formula & space group & system & method & remark & result \\
\hline
MgZnSn2As4 & I-4 & Al on Zn's site & HSE06 hybrid DFT & - & (+1/0) donor level above the valence band 0.97 eV; (+1/0) donor level below the conduction band 0.00 eV \\
Ba2AlSbSe5 & Cmc21 & Al vacancy & r2SCAN+rVV10 with HSE06 band edges & further charges may be stable & (+1/−2) transition level above the valence band 0.59 eV; (+1/−2) transition level below the conduction band 1.33 eV; (−2/−3) triple acceptor level above the valence band 0.69 eV; (−2/−3) triple acceptor level below the conduction band 1.23 eV \\
Ca$_{3}$AsCl$_{3}$ & Pm$\bar{3}$m, no. 221 & substitutional O impurity at the Cl site & r2SCAN+rVV10 with HSE06 band edges & further charges may be stable & (0/−1) acceptor level above the valence band 0.56 eV; (0/−1) acceptor level below the conduction band 2.17 eV \\
SrCa(CO$_{3}$)$_{2}$ & Pmc2$_{1}$, no. 26 & substitutional F impurity at the O site, Wyckoff site 2b, x = 0.5, y = 0.15, z = 0.88 & HSE06 hybrid DFT & - & (+1/0) donor level above the valence band 3.88 eV; (+1/0) donor level below the conduction band 2.91 eV; (0/−1) acceptor level above the valence band 3.95 eV; (0/−1) acceptor level below the conduction band 2.84 eV \\
chalcopyrite CdGeP$_{2}$ & - & substitutional Al impurity at the Ge site & r2SCAN with HSE06 band edges & - & (0/−1) acceptor level above the valence band 0.02 eV; (0/−1) acceptor level below the conduction band 1.65 eV \\
In$_{2}$AlSb$_{3}$ & I$\bar{4}$m2, no. 119 & substitutional Mg impurity at the Al site & DD-RSH-CAM & - & (0/−1) acceptor level above the valence band 0.02 eV; (0/−1) acceptor level below the conduction band 1.00 eV \\
ScF3 & Pm-3m & Ti on Sc's site & r2SCAN with HSE06 band edges & - & (+1/0) donor level above the valence band 5.61 eV; (+1/0) donor level below the conduction band 3.19 eV; (0/−1) acceptor level above the valence band 7.68 eV; (0/−1) acceptor level below the conduction band 1.12 eV \\
KSrCoH6 & F-43m & Ba on K's site & DD-RSH-CAM & - & (+1/0) donor level above the valence band 5.55 eV; (+1/0) donor level below the conduction band 1.37 eV \\
monoclinic ZrO$_{2}$ & - & substitutional La impurity at the Zr site complexed with a substitutional F impurity at the O site & HSE06 hybrid DFT & - & (+1/0) donor level above the valence band 0.53 eV; (+1/0) donor level below the conduction band 4.68 eV \\
m-HfO$_{2}$ & - & substitutional S impurity at the O site complexed with a substitutional Ca impurity at the Hf site & r2SCAN meta-GGA & - & (+2/0) transition level above the valence band 1.15 eV; (0/−2) transition level above the valence band 1.89 eV \\
minrecordite CaZn(CO$_{3}$)$_{2}$ & - & substitutional N impurity at the O site & r2SCAN with HSE06 band edges & further charges may be stable & (0/−1) acceptor level above the valence band 2.88 eV; (0/−1) acceptor level below the conduction band 3.30 eV \\
Cd4Se3S & Pmn21 & N on S's site & HSE06 hybrid DFT & further charges may be stable & (0/−1) acceptor level above the valence band 0.34 eV; (0/−1) acceptor level below the conduction band 1.38 eV \\
ilmenite ZnSnO$_{3}$ & - & substitutional Li impurity at the Zn site & HSE06 hybrid DFT & further charges may be stable & (0/−1) acceptor level above the valence band 0.64 eV; (0/−1) acceptor level below the conduction band 2.71 eV \\
perovskite SrHfS3 & Pnma & Nb on Hf's site & HSE06 hybrid DFT & - & (+1/0) donor level above the valence band 1.38 eV; (+1/0) donor level below the conduction band 0.94 eV; (0/−1) acceptor level above the valence band 1.82 eV; (0/−1) acceptor level below the conduction band 0.51 eV; (−1/−2) double acceptor level above the valence band 2.28 eV; (−1/−2) double acceptor level below the conduction band 0.05 eV \\
double perovskite Sr$_{2}$SmSbO$_{6}$ & - & substitutional vanadium impurity at the Sb site & r2SCAN with HSE06 band edges & further charges may be stable; 4f levels left out & (+2/0) transition level above the valence band 1.10 eV; (+2/0) transition level below the conduction band 4.53 eV; (0/−1) acceptor level above the valence band 3.30 eV; (0/−1) acceptor level below the conduction band 2.33 eV; (−1/−2) double acceptor level above the valence band 4.21 eV; (−1/−2) double acceptor level below the conduction band 1.42 eV \\
Ba$_{2}$YGaTe$_{5}$ & Cmc2$_{1}$, no. 36 & vacant Ga site & HSE06 hybrid DFT & - & (+1/−1) transition level above the valence band 0.71 eV; (+1/−1) transition level below the conduction band 0.37 eV \\
Zn$_{2}$Sn$_{2}$As$_{3}$P & C2, no. 5 & interstitial H & r2SCAN+rVV10 with HSE06 band edges & - & (+1/−1) transition level above the valence band 0.85 eV; (+1/−1) transition level below the conduction band 0.12 eV \\
SrCaZnP2 & Cmc21 & Cr on Zn's site & HSE06 hybrid DFT & - & (0/−1) acceptor level above the valence band 0.65 eV; (0/−1) acceptor level below the conduction band 0.36 eV \\
wurtzite BeO & P63mc & B on Be's site next to a vacancy of O & PBE0 & B_Be–v_O can rearrange into a lower defect & (+3/+1) transition level above the valence band 3.76 eV; (+1/−1) transition level above the valence band 7.16 eV \\
SrBiO$_{2}$Br & Cmcm, no. 63 & substitutional N impurity at the O site & DD-RSH-CAM & - & (+3/+2) triple donor level above the valence band 1.02 eV; (+3/+2) triple donor level below the conduction band 4.25 eV; (0/−1) acceptor level above the valence band 2.32 eV; (0/−1) acceptor level below the conduction band 2.95 eV \\
Hg$_{2}$(AsO$_{4}$)F & C2/c, no. 15 & native F interstitial & r2SCAN with HSE06 band edges & further charges may be stable & (0/−1) acceptor level above the valence band 0.57 eV; (0/−1) acceptor level below the conduction band 1.63 eV \\
AgMg$_{2}$AlTe$_{4}$ & I$\bar{4}$2m, no. 121 & vacant Mg site & HSE06 hybrid DFT & further charges may be stable & (−1/−2) double acceptor level above the valence band 0.89 eV; (−1/−2) double acceptor level below the conduction band 1.78 eV \\
α-quartz SiO2 & P3221 & P on Si's site next to interstitial H & PBE0 & the host may rearrange around P_Si–H_i(-2) & (0/−2) transition level above the valence band 7.48 eV \\
spinel Y$_{2}$ZnSe$_{4}$ & - & substitutional Li impurity at the Zn site & DD-RSH-CAM & - & (0/−1) acceptor level above the valence band 0.05 eV; (0/−1) acceptor level below the conduction band 1.38 eV \\
P$_{2}$S$_{7}$ & P2$_{1}$/c, no. 14 & interstitial H & r2SCAN+rVV10 with HSE06 band edges & - & (+1/−1) transition level above the valence band 1.48 eV; (+1/−1) transition level below the conduction band 1.48 eV \\
stannite Cu$_{2}$HgSiTe$_{4}$ & I$\bar{4}$2m, no. 121 & substitutional F impurity at the Te site & r2SCAN+rVV10 with HSE06 band edges & - & (+1/−1) transition level above the valence band 0.69 eV; (+1/−1) transition level below the conduction band 0.15 eV \\
Cd4BeSe5 & I-4 & Br on Se's site, site 2c at 0 0.5 0.25 & HSE06 hybrid DFT & - & (+1/0) donor level above the valence band 1.95 eV; (+1/0) donor level below the conduction band 0.02 eV \\
Ca$_{2}$(Se$_{2}$O$_{5}$)(SeO$_{3}$) & P$\bar{1}$, no. 2 & native O interstitial & r2SCAN with HSE06 band edges & further charges may be stable & (0/−1) acceptor level above the valence band 2.65 eV; (0/−1) acceptor level below the conduction band 2.28 eV; (−1/−2) double acceptor level above the valence band 2.76 eV; (−1/−2) double acceptor level below the conduction band 2.16 eV \\
SrTiO3 & Imma & Ti vacancy & HSE06 hybrid DFT & further charges may be stable; By its imaginary polar vibration the perfect crystal would distort at 0 K, and these numbers are for the undistorted form & (+2/0) transition level above the valence band 1.09 eV; (+2/0) transition level below the conduction band 2.30 eV; (0/−4) transition level above the valence band 1.18 eV; (0/−4) transition level below the conduction band 2.20 eV \\
CaCuSF & P4/nmm & Cl on S's site & r2SCAN with HSE06 band edges & further charges may be stable & (+1/−1) transition level above the valence band 2.20 eV; (+1/−1) transition level below the conduction band 0.69 eV \\
ScAlN$_{2}$ & Pmc2$_{1}$, no. 26 & vacant N site, 2a (0, 0.18, 0.56) & HSE06 hybrid DFT & - & (0/−1) acceptor level above the valence band 3.18 eV; (0/−1) acceptor level below the conduction band 1.04 eV \\
BN & F$\bar{4}$3m, no. 216 & vacant N site & HSE06 hybrid DFT & v_N can rearrange into a lower defect & (0/−1) acceptor level above the valence band 4.71 eV; (0/−1) acceptor level below the conduction band 1.08 eV \\